First-principles data

HISS run on O vacancy with added H near the interface of monoclinic HfO2(001) on amorphous SiO2, 0.2 Å from interface 1, on the monoclinic HfO2 side (remark: one site in one model; a metastable level in HSE06; the passivant doesn't stay bonded at the defect; the defect moves or rebonds away from this site; includes a wider rearrangement of the stack; its depth differs with its charge; the same calculation in HSE06 missed its lab check) finished: transition level above valence band of monoclinic HfO2 (+2/+1) = 2.88 eV
hybrid DFT (HSE06) run on wurtzite BeO in P63mc, Ir on Be's site (remark: spin-orbit coupling matters here, and is left out; less sure for a partly filled d or f shell; the host's gap may be too narrow) finished: transition level above valence band (0/-1) = 5.56 eV, transition level below conduction band (0/-1) = 4.00 eV, transition level above valence band (-1/-2) = 6.52 eV, transition level below conduction band (-1/-2) = 3.04 eV, transition level above valence band (-2/-3) = 7.39 eV, transition level below conduction band (-2/-3) = 2.17 eV
rev-vdW-DF2 run on Al(N(CH3)2)2(iPr-amd) adsorbed on Al-terminated Ni2Al3(10-11), iPr-amd: N,N'-diisopropylacetamidinate finished: shortest bond from adsorbate Al to surface Al = 2.92 Å, shortest bond from adsorbate N to surface Al = 1.98 Å, Al-C bond length within the adsorbate = 2.41 Å, longest C-C bond length within the adsorbate = 1.54 Å, longest Al-N bond length within the adsorbate = 2.10 Å, longest C-N bond length within the adsorbate = 1.47 Å
r2SCAN+rVV10 run on non-crystalline SiO2 bearing 4.1 fluorine atoms per nm², etch step (*O)2SiF2 + CF2(g) → (*O)SiF2-CF2-*O (CF2 inserting into the Si-O back bond; once the site has reacted with 1 HF), before its 1.60 Å bond breaks, one Si at the site has bonded neighbors F at 1.56, 1.57 Å and O at 1.60, 1.60 Å, simulation cell area 1.45 nm² (remark: one edge is a state of the slab's back; one patch of a glass that a learned potential made; one site of one small amorphous model; the surface is metastable, as it has a lower form) finished: highest occupied level of the slab (before the step, relative to vacuum) = -8.84 eV, lowest unoccupied level of the slab (before the step, relative to vacuum) = -2.33 eV